Computed values

G0W0 from r2SCAN (with r2SCAN's spin-orbit coupling added) gives beta-CsBiS2 (P21/c) a calculated least direct gap by G0W0 with spin-orbit coupling of 2.72 eV and a calculated excess of the least direct gap over the band gap by G0W0 with spin-orbit coupling of 0.17 eV.

G0W0 from r2SCAN (with r2SCAN's spin-orbit coupling added) predicts that tetragonal Cs$_{2}$CdO$_{2}$ (I4/mmm, tetragonal) has a calculated least direct gap by G0W0 with spin-orbit coupling of 3.84 eV and a calculated excess of the least direct gap over the band gap by G0W0 with spin-orbit coupling of 0.00 eV.

G0W0 from r2SCAN (with r2SCAN's spin-orbit coupling added) gives monoclinic PbTeO$_{3}$ (lead tellurite) (P2$_{1}$/m, monoclinic) a calculated least direct gap by G0W0 with spin-orbit coupling of 3.65 eV and a calculated excess of the least direct gap over the band gap by G0W0 with spin-orbit coupling of 0.25 eV.

G0W0 from r2SCAN (with r2SCAN's spin-orbit coupling added) predicts that orthorhombic Bi$_{2}$GeO$_{5}$ (Cmc2$_{1}$, orthorhombic) has a calculated least direct gap by G0W0 with spin-orbit coupling of 4.05 eV and a calculated excess of the least direct gap over the band gap by G0W0 with spin-orbit coupling of 0.15 eV.

G0W0 from r2SCAN (with r2SCAN's spin-orbit coupling added) predicts that trigonal NaSrBiF$_{6}$ (P-3, trigonal) has a calculated least direct gap by G0W0 with spin-orbit coupling of 7.72 eV and a calculated excess of the least direct gap over the band gap by G0W0 with spin-orbit coupling of 0.18 eV.

G0W0 from r2SCAN (with r2SCAN's spin-orbit coupling added) predicts that hexagonal KNbS$_{2}$ (P6$_{3}$/mmc, hexagonal) has a calculated least direct gap by G0W0 with spin-orbit coupling of 1.74 eV and a calculated excess of the least direct gap over the band gap by G0W0 with spin-orbit coupling of 0.36 eV.

G0W0 from r2SCAN (with r2SCAN's spin-orbit coupling added) gives rhombohedral LuAuO$_{2}$ (R-3m, rhombohedral) a calculated least direct gap by G0W0 with spin-orbit coupling of 3.76 eV and a calculated excess of the least direct gap over the band gap by G0W0 with spin-orbit coupling of 0.00 eV.

G0W0 from r2SCAN (with r2SCAN's spin-orbit coupling added) predicts that Sr2HgO2I2 (C2/m) has a calculated least direct gap by G0W0 with spin-orbit coupling of 4.97 eV and a calculated excess of the least direct gap over the band gap by G0W0 with spin-orbit coupling of 0.26 eV.

G0W0 from r2SCAN (with r2SCAN's spin-orbit coupling added) gives trigonal RbAu$_{3}$Se$_{2}$ (P-3m1, trigonal) a calculated least direct gap by G0W0 with spin-orbit coupling of 2.55 eV and a calculated excess of the least direct gap over the band gap by G0W0 with spin-orbit coupling of 0.54 eV.

G0W0 from r2SCAN (with r2SCAN's spin-orbit coupling added) gives monoclinic Na$_{2}$Pb$_{2}$O$_{3}$ (C2/c, monoclinic) a calculated least direct gap by G0W0 with spin-orbit coupling of 4.08 eV and a calculated excess of the least direct gap over the band gap by G0W0 with spin-orbit coupling of 0.19 eV.

G0W0 from r2SCAN (with r2SCAN's spin-orbit coupling added) predicts that NbSe2S2 (P-1) has a calculated least direct gap by G0W0 with spin-orbit coupling of 1.63 eV and a calculated excess of the least direct gap over the band gap by G0W0 with spin-orbit coupling of 0.52 eV.

G0W0 from r2SCAN (with r2SCAN's spin-orbit coupling added) predicts that α-sodium antimony disulfide has a calculated least direct gap by G0W0 with spin-orbit coupling of 1.73 eV and a calculated excess of the least direct gap over the band gap by G0W0 with spin-orbit coupling of 0.00 eV.

G0W0 from r2SCAN (with r2SCAN's spin-orbit coupling added) gives trigonal AgScS$_{2}$ (P-3m1, trigonal) a calculated least direct gap by G0W0 with spin-orbit coupling of 2.35 eV and a calculated excess of the least direct gap over the band gap by G0W0 with spin-orbit coupling of 0.25 eV.

G0W0 from r2SCAN (with r2SCAN's spin-orbit coupling added) gives SrCaSi (Pnma) a calculated least direct gap by G0W0 with spin-orbit coupling of 1.02 eV and a calculated excess of the least direct gap over the band gap by G0W0 with spin-orbit coupling of 0.02 eV.

G0W0 from r2SCAN (with r2SCAN's spin-orbit coupling added) gives hexagonal ordered Cs$_{0.5}$Li$_{0.5}$NH$_{2}$ (P6$_{2}$22, hexagonal) a calculated least direct gap by G0W0 with spin-orbit coupling of 5.27 eV and a calculated excess of the least direct gap over the band gap by G0W0 with spin-orbit coupling of 0.05 eV.

G0W0 from r2SCAN (with r2SCAN's spin-orbit coupling added) predicts that CsPbF3 (R3c) has a calculated least direct gap by G0W0 with spin-orbit coupling of 5.32 eV and a calculated excess of the least direct gap over the band gap by G0W0 with spin-orbit coupling of 0.02 eV.